{"compound": "the gas-phase protolysis GeHF3 + HF → GeF4 + H2", "method": "transition-state theory with Eckart tunneling on r2SCAN-D4//ωB97X-D3(BJ)", "remark": "the same calculation in ωB97M-V missed its lab check on rates", "log₁₀ of the rate coefficient in cm³ molecule⁻¹ s⁻¹ at 100 °C in the high-pressure limit": -30.8, "log₁₀ of the rate coefficient in cm³ molecule⁻¹ s⁻¹ at 200 °C in the high-pressure limit": -27.1, "log₁₀ of the rate coefficient in cm³ molecule⁻¹ s⁻¹ at 300 °C in the high-pressure limit": -24.6, "log₁₀ of the rate coefficient in cm³ molecule⁻¹ s⁻¹ at 400 °C in the high-pressure limit": -22.8}
{"compound": "protolytic ligand exchange Al(CH3CH(CH3)O)(CH3)(OH) + H2O → Al(CH3CH(CH3)O)(OH)2 + CH4 in the gas phase", "method": "transition-state theory with Eckart tunneling on PBE0-D3(BJ)//ωB97X-D3(BJ)", "remark": "the same calculation in ωB97M-V missed its lab check on rates", "log₁₀ of the rate coefficient in cm³ molecule⁻¹ s⁻¹ at 100 °C in the high-pressure limit": -12.9, "log₁₀ of the rate coefficient in cm³ molecule⁻¹ s⁻¹ at 200 °C in the high-pressure limit": -13.1, "log₁₀ of the rate coefficient in cm³ molecule⁻¹ s⁻¹ at 300 °C in the high-pressure limit": -13.1, "log₁₀ of the rate coefficient in cm³ molecule⁻¹ s⁻¹ at 400 °C in the high-pressure limit": -13.2}
{"compound": "the gas-phase protolysis HfF4 + PH3 → Hf(PH2)F3 + HF", "method": "transition-state theory with Eckart tunneling on r2SCAN-D4//ωB97X-D3(BJ)", "remark": "the same calculation in ωB97M-V missed its lab check on rates", "log₁₀ of the rate coefficient in cm³ molecule⁻¹ s⁻¹ at 100 °C in the high-pressure limit": -31.8, "log₁₀ of the rate coefficient in cm³ molecule⁻¹ s⁻¹ at 200 °C in the high-pressure limit": -27.2, "log₁₀ of the rate coefficient in cm³ molecule⁻¹ s⁻¹ at 300 °C in the high-pressure limit": -24.5, "log₁₀ of the rate coefficient in cm³ molecule⁻¹ s⁻¹ at 400 °C in the high-pressure limit": -22.7}
{"compound": "gas-phase reaction MoO2(acac)2 + SiH(NH2)3 → MoH(O)2(acac) + Si(NH2)3(OC(CH3)(CHC(O)(CH3)))", "system": "second reactant: a molecular model of a hydride on nitride; surface modeled: silicon nitride; acac: acetylacetonate", "method": "transition-state theory with Eckart tunneling on r2SCAN-D4//ωB97X-D3(BJ) (ωB97X-V for some structures)", "remark": "not checked against measurements; part of the path wasn't followed, so the barrier may be higher", "log₁₀ of the rate coefficient in cm³ molecule⁻¹ s⁻¹ at 100 °C in the high-pressure limit": -32.2, "log₁₀ of the rate coefficient in cm³ molecule⁻¹ s⁻¹ at 200 °C in the high-pressure limit": -28.8, "log₁₀ of the rate coefficient in cm³ molecule⁻¹ s⁻¹ at 300 °C in the high-pressure limit": -26.5, "log₁₀ of the rate coefficient in cm³ molecule⁻¹ s⁻¹ at 400 °C in the high-pressure limit": -24.9}
{"compound": "gas-phase silylation MoO2(acac)2 + SiH2Cl2 → MoO2(SiHCl2)(acac) + Hacac", "system": "Hacac: acetylacetone (enol), acac: acetylacetonate", "method": "transition-state theory with Eckart tunneling on ωB97M-V//ωB97X-D3(BJ)", "remark": "not checked against measurements", "log₁₀ of the rate coefficient in cm³ molecule⁻¹ s⁻¹ at 100 °C in the high-pressure limit": -42.7, "log₁₀ of the rate coefficient in cm³ molecule⁻¹ s⁻¹ at 200 °C in the high-pressure limit": -37.0, "log₁₀ of the rate coefficient in cm³ molecule⁻¹ s⁻¹ at 300 °C in the high-pressure limit": -33.2, "log₁₀ of the rate coefficient in cm³ molecule⁻¹ s⁻¹ at 400 °C in the high-pressure limit": -30.5}
{"compound": "gas-phase protolysis Ti(N(CH3)2)3Cp + HI → Ti(N(CH3)2)2CpI + HN(CH3)2", "method": "transition-state theory with Eckart tunneling on PBE0-D3(BJ)//ωB97X-D3(BJ)", "remark": "the same calculation in ωB97M-V missed its lab check on rates; in ωB97M-V at 300 °C it's limited by collisions, so only an upper bound; overstated, as the saddle lies below the reactants", "log₁₀ of the rate coefficient in cm³ molecule⁻¹ s⁻¹ at 100 °C in the high-pressure limit": -9.6, "log₁₀ of the rate coefficient in cm³ molecule⁻¹ s⁻¹ at 200 °C in the high-pressure limit": -9.6, "log₁₀ of the rate coefficient in cm³ molecule⁻¹ s⁻¹ at 300 °C in the high-pressure limit": -9.5, "log₁₀ of the rate coefficient in cm³ molecule⁻¹ s⁻¹ at 400 °C in the high-pressure limit": -9.5}
{"compound": "metathesis reaction MoF5 + SiCl4 → MoClF4 + SiCl3F in the gas phase", "method": "transition-state theory with Eckart tunneling on PW6B95-D3(BJ)//ωB97X-D3(BJ)", "remark": "not checked against measurements", "log₁₀ of the rate coefficient in cm³ molecule⁻¹ s⁻¹ at 100 °C in the high-pressure limit": -19.4, "log₁₀ of the rate coefficient in cm³ molecule⁻¹ s⁻¹ at 200 °C in the high-pressure limit": -18.5, "log₁₀ of the rate coefficient in cm³ molecule⁻¹ s⁻¹ at 300 °C in the high-pressure limit": -17.9, "log₁₀ of the rate coefficient in cm³ molecule⁻¹ s⁻¹ at 400 °C in the high-pressure limit": -17.4}
{"compound": "gas-phase oxidative addition Ru(chd)(CO)2 + H2S → RuH(chd)(SH)(CO)2", "system": "chd: 1,3-cyclohexadiene", "method": "transition-state theory with Eckart tunneling on PBE0-D3(BJ)//ωB97X-D3(BJ)", "remark": "the same calculation in ωB97M-V missed its lab check on rates; overstated, as the saddle lies below the reactants; may be far slower at low pressure", "log₁₀ of the rate coefficient in cm³ molecule⁻¹ s⁻¹ at 100 °C in the high-pressure limit": -10.1, "log₁₀ of the rate coefficient in cm³ molecule⁻¹ s⁻¹ at 200 °C in the high-pressure limit": -10.8, "log₁₀ of the rate coefficient in cm³ molecule⁻¹ s⁻¹ at 300 °C in the high-pressure limit": -11.3, "log₁₀ of the rate coefficient in cm³ molecule⁻¹ s⁻¹ at 400 °C in the high-pressure limit": -11.7}
{"compound": "oxidative addition of CH3CH2I at the Rh centre of Rh(Me-amd)(CO) in the gas phase to yield Rh(Me-amd)(C2H5)I(CO)", "system": "Me-amd: N,N'-dimethylacetamidinate", "method": "transition-state theory with Eckart tunneling on ωB97M-V//ωB97X-D3(BJ)", "remark": "this method missed its lab check on rates; overstated, as the saddle lies below the reactants; may be far slower at low pressure; backside and radical paths weren't searched", "log₁₀ of the rate coefficient in cm³ molecule⁻¹ s⁻¹ at 100 °C in the high-pressure limit": -11.7, "log₁₀ of the rate coefficient in cm³ molecule⁻¹ s⁻¹ at 200 °C in the high-pressure limit": -12.6, "log₁₀ of the rate coefficient in cm³ molecule⁻¹ s⁻¹ at 300 °C in the high-pressure limit": -13.2, "log₁₀ of the rate coefficient in cm³ molecule⁻¹ s⁻¹ at 400 °C in the high-pressure limit": -13.6}
{"compound": "gas-phase reaction MoCl2F3 + HF → MoClF4 + HCl", "method": "transition-state theory with Eckart tunneling on CCSD(T)//ωB97X-D3(BJ)", "remark": "the same calculation in ωB97M-V missed its lab check on rates; its basis overbinds saddles with such heavy atoms, so the barrier is probably too low", "log₁₀ of the rate coefficient in cm³ molecule⁻¹ s⁻¹ at 100 °C in the high-pressure limit": -14.2, "log₁₀ of the rate coefficient in cm³ molecule⁻¹ s⁻¹ at 200 °C in the high-pressure limit": -14.1, "log₁₀ of the rate coefficient in cm³ molecule⁻¹ s⁻¹ at 300 °C in the high-pressure limit": -14.0, "log₁₀ of the rate coefficient in cm³ molecule⁻¹ s⁻¹ at 400 °C in the high-pressure limit": -13.9}
{"compound": "the gas-phase protolysis Ti(CH3)2Cp2 + N2H4 → Ti(NH2NH)(CH3)Cp2 + CH4", "method": "transition-state theory with Eckart tunneling on r2SCAN-D4//ωB97X-D3(BJ)", "remark": "the same calculation in ωB97M-V missed its lab check on rates", "log₁₀ of the rate coefficient in cm³ molecule⁻¹ s⁻¹ at 100 °C in the high-pressure limit": -26.4, "log₁₀ of the rate coefficient in cm³ molecule⁻¹ s⁻¹ at 200 °C in the high-pressure limit": -24.1, "log₁₀ of the rate coefficient in cm³ molecule⁻¹ s⁻¹ at 300 °C in the high-pressure limit": -22.5, "log₁₀ of the rate coefficient in cm³ molecule⁻¹ s⁻¹ at 400 °C in the high-pressure limit": -21.4}
{"compound": "the gas-phase ligand exchange SiH2I2 + BCl3 → SiHClI2 + BHCl2", "method": "transition-state theory with Eckart tunneling on ωB97M-V//ωB97X-D3(BJ)", "remark": "not checked against measurements", "log₁₀ of the rate coefficient in cm³ molecule⁻¹ s⁻¹ at 100 °C in the high-pressure limit": -28.3, "log₁₀ of the rate coefficient in cm³ molecule⁻¹ s⁻¹ at 200 °C in the high-pressure limit": -25.5, "log₁₀ of the rate coefficient in cm³ molecule⁻¹ s⁻¹ at 300 °C in the high-pressure limit": -23.7, "log₁₀ of the rate coefficient in cm³ molecule⁻¹ s⁻¹ at 400 °C in the high-pressure limit": -22.4}